- trigonal Cd3Hg3SSe5 in P3m1, neutral S antisite on the Se site (SSe) (site 1 of 5), 36-atom cell: PBEsol theoretical gap between filled and empty levels 0.000 eV
- orthorhombic PtSiZr in Pnma, neutral Pt vacancy (VPt), 24-atom cell: RPBE theoretical gap between filled and empty levels 0.000 eV
- trigonal SeTeW in P3m1, vanadium incorporated on the W sublattice (site 1 of 4), 1 in 12: PBE+D3(BJ) theoretical gap between filled and empty levels 0.000 eV
- monoclinic ordered GeS0.5Se0.5 in Cm, neutral S antisite on the Se site (SSe), 36-atom cell: HSE06@PBE (remark: doubtful: the step to a band edge, which was taken from another method's bands, may not hold here) theoretical gap between filled and empty levels 0.161 eV
- rhombohedral Al3As3BiGa in R3m, neutral Ga vacancy (VGa), 32-atom cell: optB88-vdW (remark: doubtful: the moment doesn't fit the electron count, so bands are partly filled on this k-mesh) theoretical gap between filled and empty levels 0.000 eV
- monoclinic ordered InP0.5As0.5 in Pm, Ga incorporated on the In sublattice (GaIn) (site 6 of 6), 1 in 12: PBEsol theoretical gap between filled and empty levels 0.000 eV
- rhombohedral ordered Ge1.5Si1.5N4 in R3, C incorporated on the N sublattice (CN) (next to 3 Ge), 1 in 16: PBE0@PBE theoretical gap between filled and empty levels 3.075 eV, net spin moment of the cell 1 μB, largest spin moment on one atom 0.242 μB
- monoclinic As3Ga2In in P21, Zn incorporated on the Ga sublattice (ZnGa) (site 1 of 2), 1 in 8: PBEsol theoretical gap between filled and empty levels 0.000 eV
- half-Heusler BiNiY, Se incorporated on the Bi sublattice (SeBi), 1 in 8: TPSS theoretical gap between filled and empty levels 0.000 eV
- K2PtCl4 in P4/mmm, Se substituting for Cl, 1 in 16: HSE06 theoretical gap between filled and empty levels 1.478 eV, net spin moment of the cell 1 μB, largest spin moment on one atom 0.415 μB
- AlN, Si incorporated on the Al sublattice (SiAl) in a sheet, 1 in 16: HSE06 theoretical gap between filled and empty levels 0.000 eV
- monoclinic ordered Mg0.75Zn0.25O in C2/m, Au incorporated on the Zn sublattice (AuZn), 1 in 4: HSE06@PBE theoretical gap between filled and empty levels 1.957 eV, net spin moment of the cell 1 μB, largest spin moment on one atom 0.489 μB
- trigonal Se6Sn2Ti in P-3m1, As incorporated on the Se sublattice (AsSe) (site 3 of 3), 1 in 24: r2SCAN+D3(BJ) (remark: doubtful: the moment doesn't fit the electron count, so bands are partly filled on this k-mesh) theoretical gap between filled and empty levels 0.000 eV
- monoclinic ordered InP0.2As0.8 in Cm, neutral As vacancy (VAs) (site 1 of 4), 30-atom cell: r2SCAN (remark: doubtful: the moment doesn't fit the electron count, so bands are partly filled on this k-mesh) theoretical gap between filled and empty levels 0.000 eV
- hexagonal BP in P63/mmc, neutral B vacancy (VB), 48-atom cell: rVV10 (remark: doubtful: the moment doesn't fit the electron count, so bands are partly filled on this k-mesh) theoretical gap between filled and empty levels 0.000 eV
- hexagonal-diamond Ge in P63/mmc, under +1.5% of biaxial strain in the (0001) plane: LAK theoretical gap between filled and empty levels 0.198 eV